formula  theory  remark  segregation energy from its most stable site in bulk Rh (negative if bound) [eV]
diffusion of Ge along the fcc Rh Σ5 (210)[001] symmetric tilt GB  r2SCAN  this method missed its lab check  -0.84